First-principles data

| Crystal | Space group | Theory | Remark | Photon energy at which the direct absorption coefficient reaches 1 μm⁻¹ [eV] | Calculated absorption onset energy minus bandgap [eV] | Photon energy at which the direct absorption coefficient reaches 10 μm⁻¹ [eV] | α_direct at λ = 589 nm [per μm] | Ideal PCE at 0.5 μm absorber thickness (direct transitions only) [%] |
|---|---|---|---|---|---|---|---|---|
| Mg2CrO2(BO3) | Pbam | r2SCAN+U shifted to the HSE06 gap | - | 5.28 | 0.28 | 6.36 | 0.00 | 0.0 |
| Cd(BF4)I | C2/m | r2SCAN+rVV10 shifted to the HSE06 gap | - | 4.55 | 0.42 | 5.07 | 0.00 | 0.0 |
| Rb3Ce3ThSe8 | R-3m | r2SCAN+rVV10 shifted to the HSE06 gap | - | 3.14 | 0.12 | 4.97 | 0.00 | 2.4 |
| Ca2LaVN4 | Pmn21 | r2SCAN shifted to the HSE06 gap | - | 3.16 | 0.39 | 3.51 | 0.00 | 2.8 |
| Pb2Cu(BO3)2 | P21/c | r2SCAN shifted to the HSE06 gap | - | 3.81 | 0.23 | 4.88 | 0.00 | 0.3 |
| Cs6SF4 | Cmcm | r2SCAN+rVV10 shifted to the HSE06 gap | - | 3.58 | 0.39 | 4.03 | 0.00 | 1.5 |
| Ba3SrMg4F16 | Cm | r2SCAN shifted to the HSE06 gap | - | 9.28 | 0.16 | 9.95 | 0.00 | 0.0 |
| Ba3Sr5MnTi7O24 | Cm | r2SCAN+U shifted to the HSE06 gap | - | 3.54 | 0.36 | 3.97 | 0.00 | 1.1 |
| TbYO2Te | P21/m | r2SCAN shifted to the HSE06 gap | 4f levels left out | 3.44 | 0.78 | 4.00 | 0.00 | 1.4 |
| SbPO2Cl6 | P21/c | r2SCAN+rVV10 shifted to the HSE06 gap | - | 3.88 | 0.12 | 4.46 | 0.00 | 0.2 |
| Fr2KI3 | P-3m1 | r2SCAN shifted to the HSE06 gap+SOC | - | 4.31 | 0.04 | 5.15 | 0.00 | 0.0 |
| NiFe2(PO4)2 | P21 | r2SCAN+U shifted to the HSE06 gap | - | 3.65 | 0.28 | 5.50 | 0.00 | 0.6 |